Calculations on the (110) face of MoV2Ti (space group No. 225) (8.6 Å thin film) with HSEsol (remark: doubtful: it includes the strain energy of another functional's geometry) yield a surface energy of 2.56 J/m^2.
Calculations on the (100) face of CuAgMg4 (space group No. 97) (9.7 Å thin film) with r²SCAN+rVV10 yield a surface energy of 1.19 J/m^2.
Calculations on the (311) face of nickel disilicide (space group No. 225) (14.6 Å thin film) with DFT (PBEsol) yield a surface energy of 1.51 J/m^2.
Calculations on the (100) face of ordered Mg0.5Hg0.5Se (space group No. 33) (3.7 Å thin film) with DFT (PBEsol) yield a surface energy of 0.27 J/m^2.
Calculations on the (110) surface of orthorhombic PtSi (space group Pnma) (7.6 Å film) with hybrid DFT (HSE06) (remark: doubtful: it includes the strain energy of another functional's geometry) yield a surface energy of 1.58 J/m^2.
Calculations on the (11-20) face of HgNaRbF6 (space group No. 149) (8.8 Å thin film) with DFT (r2SCAN) yield a surface energy of 0.25 J/m^2.
With PET-MAD-S 1.6 (machine-learned potential), we obtain for the (001) surface of TaRhP (space group Pnma) (3.6 Å film) a surface energy of 2.27 J/m^2.
Calculations on the (110) face of In2ZnPd8 (space group No. 12) (7.8 Å thin film) with DFT (r2SCAN) yield a surface energy of 1.55 J/m^2.
Calculations on the (110) face of GaZnFe4 (space group No. 12) (7.0 Å thin film) with SevenNet-0 (machine-learned potential) (remark: doubtful) yield a surface energy of 0.86 J/m^2.
Calculations on the (001) surface of AgCu3 (space group Imma) (22.1 Å film) with HSE12s (remark: doubtful: it includes the strain energy of another functional's geometry) yield a surface energy of 0.88 J/m^2.
Calculations on the (100) surface of MgPb6S7 (space group C2/m) (12.9 Å film) with LAK (remark: doubtful: it includes the strain energy of another functional's geometry) yield a surface energy of 0.24 J/m^2.
With vdW-DF3-opt2, we obtain for the (100) face of Sn2Au3Pd2 (space group No. 12) (13.8 Å thin film) (remark: doubtful: it includes the strain energy of another functional's geometry) a surface energy of 1.10 J/m^2.